DFT results

When a Cl atom (in AlCl; bonded to Al) of the adsorbed product of the step O-H* + O-AlCl2* → (O)2AlCl* + HCl (earlier: AlCl3 monomer binds at O-H and loses Cl as HCl) on α-cristobalite SiO2(101) slab with single (Q3) silanols at a coverage of 4.9 nm⁻² (at a coverage of 0.61/nm²) is calculated with r2SCAN ΔSCF on r2SCAN+rVV10 geometries (remark: its lab check passed, but had no case like this; the product may have lower forms), the Cl 2p3/2 binding energy (referenced to the vacuum level of the adsorbate-free surface, calibrated to one measured line) is 204.94 eV. When a Cl atom (in Cl4Mo; bonded to Mo, and to 2 Ti of the surface) of the adsorbed product of the step MoCl5 → MoCl4* + Cl* on bare Ti(0001) (coverage 0.84 per nm²) is calculated with PBEsol ΔSCF on r2SCAN+rVV10 geometries (remark: its lab check passed, but had no case like this; the product may have lower forms), the Cl 2p3/2 core-level binding energy relative to EF (calibrated against one experimental peak) is 199.76 eV. We ran HSE06 ΔSCF on r2SCAN+rVV10 geometries on a Cl atom (bonded to Hf; Cl-Hf 2.37 Å; one of 2 alike) of intact adsorbed HfCl4 on bare Si(111), with adatoms and rest atoms (2×2) (at a coverage of 0.65/nm²) (remark: its lab check passed, but had no case like this; the real surface's full reconstruction is left out; partly dissociated, with a bond stretched by over 18%; at best metastable, as a reacted form is lower) and found that its Cl 2p3/2 binding energy (referenced to the vacuum level of the adsorbate-free surface, calibrated to one measured line) is 203.49 eV. When a Cl atom (in Cl4Si2; bonded to Si, and to Si of the surface; Cl-Si 2.22 Å, Cl-surface Si 2.33 Å) of reacted Si2Cl6 (split into Cl4Si2 (on N and Si) and 2 × Cl (on Si)) on bare β-Si3N4(0001) (coverage 0.67 per nm²) is calculated with PBEsol ΔSCF on r2SCAN+rVV10 geometries (remark: its lab check passed, but had no case like this; the surface is metastable, as it has a lower form; other products may be lower), the Cl 2p3/2 binding energy (referenced to the vacuum level of the adsorbate-free surface, calibrated to one measured line) is 206.00 eV. We ran PBEsol ΔSCF on r2SCAN+rVV10 geometries on a Cl atom (bonded to W, and to Ir of the surface; Cl-W 2.82 Å, Cl-surface Ir 2.34 Å) of intact adsorbed WOCl4 on Ir(111) slab with a p(2×2) array of O adatoms in threefold fcc positions (¼ monolayer) (at a coverage of 0.98/nm²) (remark: its lab check passed, but had no case like this; partly dissociated, with a bond stretched by over 18%; at best metastable, as a reacted form is lower; a bond of the surface opens) and found that its Cl 2p3/2 core-level binding energy relative to EF (calibrated against one experimental peak) is 197.57 eV. We ran r2SCAN ΔSCF on r2SCAN+rVV10 geometries on a Cl atom (bonded to 3 Pd of the surface) of reacted HCl (split into Cl (on Pd) and H (on Pd)) on clean Pd(111) (at a coverage of 0.95/nm²) (remark: other products may be lower) and found that its Cl 2p3/2 core-level binding energy relative to EF (calibrated against one experimental peak) is 197.94 eV. We ran PBEsol ΔSCF on r2SCAN+rVV10 geometries on a Cl atom (bonded to Hf, and to Zn of the surface; one of 2 alike) of intact adsorbed HfCl4 on bare zinc-blende ZnS(110) (at a coverage of 0.82/nm²) (remark: its lab check passed, but had no case like this) and found that its Cl 2p3/2 binding energy (referenced to the vacuum level of the adsorbate-free surface, calibrated to one measured line) is 204.34 eV. When a Cl atom (in AlCl2; bonded to Al; one of 2 alike) of the adsorbed product of the step AlCl3 → AlCl2* + Cl* on bare Ge(100) slab with p(2×2) dimer buckling (at a coverage of 0.78/nm²) is calculated with r2SCAN ΔSCF on r2SCAN+rVV10 geometries (remark: its lab check passed, but had no case like this; the product may have lower forms), the Cl 2p3/2 binding energy (referenced to the vacuum level of the adsorbate-free surface, calibrated to one measured line) is 203.17 eV. We ran PBEsol ΔSCF on r2SCAN+rVV10 geometries on a Cl atom (bonded to Al of the surface) of reacted Si2Cl6 (split into Cl4Si2 (on Al and N) and 2 × Cl (on Al)) on AlN(10-10) (clean surface) (at a coverage of 1.08/nm²) (remark: its lab check passed, but had no case like this; other products may be lower) and found that its Cl 2p3/2 binding energy (referenced to the vacuum level of the adsorbate-free surface, calibrated to one measured line) is 202.94 eV. When a Cl atom (in Cl3Zr; bonded to Zr) of reacted ZrCl4 (split into Cl3Zr (on Ga and O) and Cl (on Ga)) on bare β-Ga2O3(010) (coverage 0.73 per nm²) is calculated with PBEsol ΔSCF on r2SCAN+rVV10 geometries (remark: its lab check passed, but had no case like this; the surface is metastable, as it has a lower form; other products may be lower), the Cl 2p3/2 binding energy (referenced to the vacuum level of the adsorbate-free surface, calibrated to one measured line) is 203.72 eV. We ran HSE06 ΔSCF on r2SCAN+rVV10 geometries on a Cl atom (bonded to Si, and to Zn of the surface) of intact adsorbed SiMe3Cl on fluorinated wurtzite-phase ZnO(10-10) carrying 11.9 F/nm² (at a coverage of 0.75/nm²) (remark: its lab check passed, but had no case like this; the surface is metastable, as it has a lower form; at best metastable, as a reacted form is lower; a bond of the surface opens) and found that its Cl 2p3/2 binding energy (referenced to the vacuum level of the adsorbate-free surface, calibrated to one measured line) is 206.79 eV. We ran PBEsol ΔSCF on r2SCAN+rVV10 geometries on a Cl atom (in Cl3Si; bonded to Si; one of 3 alike) of the adsorbed product of the step SiCl4 → SiCl3* + Cl* on bare Al(111) (coverage 0.91 per nm²) (remark: its lab check passed, but had no case like this; the product may have lower forms) and found that its Cl 2p3/2 core-level binding energy relative to EF (calibrated against one experimental peak) is 199.26 eV. We ran RPBE ΔSCF on r2SCAN+rVV10 geometries on a Cl atom (bonded to W) of intact adsorbed WCl5 on clean Rh(111) (at a coverage of 1.01/nm²) (remark: its lab check passed, but had no case like this; includes a rearrangement of the slab; may be in another magnetic state; at best metastable, as a reacted form is lower; a charge-transfer final state, so the main line may lie higher) and found that its Cl 2p3/2 core-level binding energy relative to EF (calibrated against one experimental peak) is 197.70 eV. When a Cl atom (bonded to B; one of 3 alike) of intact adsorbed BCl3 on Si0.5Ge0.5(100) with all dimers as OH–Si–Ge–H, alternating in orientation along the row (at a coverage of 0.82/nm²) is calculated with PBEsol ΔSCF on r2SCAN+rVV10 geometries (remark: its lab check passed, but had no case like this; one random arrangement of the alloy), the Cl 2p3/2 binding energy (referenced to the vacuum level of the adsorbate-free surface, calibrated to one measured line) is 203.80 eV. When a Cl atom (bonded to 3 Au of the surface) of the adsorbed product of the step SiH2Cl2 → SiH2Cl* + Cl* on clean Au(111) (at a coverage of 0.86/nm²) is calculated with PBEsol ΔSCF on r2SCAN+rVV10 geometries (remark: its lab check passed, but had no case like this; the real surface's full reconstruction is left out; the product may have lower forms), the Cl 2p3/2 core-level binding energy relative to EF (calibrated against one experimental peak) is 197.54 eV. We ran r2SCAN ΔSCF on r2SCAN+rVV10 geometries on a Cl atom (bonded to Hf; Cl-Hf 2.32 Å) of intact adsorbed HfCl4 on unterminated 4H-SiC(11-20) surface (at a coverage of 0.93/nm²) (remark: its lab check passed, but had no case like this) and found that its Cl 2p3/2 binding energy (referenced to the vacuum level of the adsorbate-free surface, calibrated to one measured line) is 204.78 eV. We ran r2SCAN ΔSCF on an added Cl atom (bonded to 1 Al at 2.24 Å and 2 Hf at 2.59 to 2.63 Å; 1.9 Å into the amorphous HfO2 from the electrode's outer plane) at Cl on O's site (1.9 Å into the amorphous HfO2 from the electrode's outer plane) in a stack of amorphous HfO2 sandwiched between Ti3AlC(001) electrodes (remark: atoms' shifts narrowly missed their lab check; one small model of the interface; the stack's own moments are left out; the oxide's binding energies are probably too high) and found that its Fermi-level-referenced Cl 2p3/2 binding energy (calibrated with one measured line) is 200.48 eV. When a Cl atom (in CH3AlClO3; bonded to Al; accepting 2 H bonds from O) of the adsorbed product of the step O-AlMeCl* + O3 → O-AlCl(CH2-OOOH)* (earlier: AlMe2Cl monomer binds at O-H and loses Me as CH4) on hydroxylated α-Al2O3(0001) surface with 15.3 bridging OH groups per nm² (at a coverage of 0.73/nm²) is calculated with r2SCAN ΔSCF on r2SCAN+rVV10 geometries (remark: its lab check passed, but had no case like this; the product may have lower forms), the Cl 2p3/2 binding energy (referenced to the vacuum level of the adsorbate-free surface, calibrated to one measured line) is 202.28 eV. We ran PBEsol ΔSCF on r2SCAN+rVV10 geometries on a Cl atom (in Cl4W; bonded to W, and to Ti of the surface; one of 4 alike) of reacted WCl6 (split into Cl4W (on N and Ti) and 2 × Cl (on Ti)) on bare TiN(100) (coverage 0.86 per nm²) (remark: its lab check passed, but had no case like this; other products may be lower) and found that its Cl 2p3/2 core-level binding energy relative to EF (calibrated against one experimental peak) is 199.14 eV. We ran r2SCAN ΔSCF on r2SCAN+rVV10 geometries on a Cl atom (bonded to Ga of the surface; accepting an H bond from O) of reacted SiMe3Cl (split into C3H10OSi (with OH from the slab, with no bond to the surface) and Cl (on Ga)) on (10-10) surface of GaN with one OH group bound to each outermost gallium atom and one hydrogen atom to each outermost nitrogen atom (at a coverage of 1.01/nm²) (remark: its lab check passed, but had no case like this; other products may be lower) and found that its Cl 2p3/2 binding energy (referenced to the vacuum level of the adsorbate-free surface, calibrated to one measured line) is 203.91 eV. When a Cl atom (in BCl2; bonded to B, and to Cu of the surface) of the adsorbed product of the step BCl3 → BCl2* + Cl* on clean Cu(111) (at a coverage of 1.14/nm²) is calculated with RPBE ΔSCF on r2SCAN+rVV10 geometries (remark: its lab check passed, but had no case like this; the product may have lower forms), the Cl 2p3/2 core-level binding energy relative to EF (calibrated against one experimental peak) is 199.11 eV. When a Cl atom (bonded to In) of intact adsorbed InCl3 on hydroxylated m-HfO2(-111) with terminal and bridging OH coverages of 2.3 and 2.3 nm⁻² (at a coverage of 0.76/nm²) is calculated with PBEsol ΔSCF on r2SCAN+rVV10 geometries (remark: its lab check passed, but had no case like this), the Cl 2p3/2 binding energy (referenced to the vacuum level of the adsorbate-free surface, calibrated to one measured line) is 203.44 eV. We ran r2SCAN ΔSCF on r2SCAN+rVV10 geometries on a Cl atom (in Cl5Si2; bonded to Si; one of 4 alike) of the adsorbed product of the step O-H* + Si2Cl6 → O-Si(SiCl3)Cl2* + HCl (SiCl3 = trichlorosilyl) on hydroxylated bixbyite In2O3(111), with 3.4 bridging OH per nm² (coverage 0.56 per nm²) (remark: its lab check passed, but had no case like this; the product may have lower forms) and found that its Cl 2p3/2 binding energy (referenced to the vacuum level of the adsorbate-free surface, calibrated to one measured line) is 204.08 eV. When a Cl atom (in BCl2; bonded to B; one of 2 alike) of reacted BCl3 (split into BCl2 (on C) and Cl (on C)) on clean diamond(100)-(2×1) surface with symmetric dimers (at a coverage of 0.99/nm²) is calculated with HSE06 ΔSCF on r2SCAN+rVV10 geometries (remark: its lab check passed, but had no case like this; other products may be lower), the Cl 2p3/2 binding energy (referenced to the vacuum level of the adsorbate-free surface, calibrated to one measured line) is 205.54 eV.